Simulation summary

Within TASK, V_O with added Cl near the a-Al2O3/a-InGaZnO4 interface (6.4 Å into the a-InGaZnO4 from interface 1) (remark: one site in one model; shallow levels aren't counted; includes a wider rearrangement of the stack) is found to have a stable charge state at the VBM of amorphous InGaZnO4 of 2 e and a thermodynamically stable charge state for EF at the a-InGaZnO4 CBM of 1 e.
Within TASK, V_O near the a-SiO2/a-InGaZnO4 interface (3.3 Å into the a-InGaZnO4 from interface 1) (remark: one site in one model; shallow levels aren't counted; includes a wider rearrangement of the stack; a lower structure may be missing) is found to have a stable charge state at the VBM of amorphous InGaZnO4 of 2 e and a thermodynamically stable charge state for EF at the a-InGaZnO4 CBM of 0.00 e.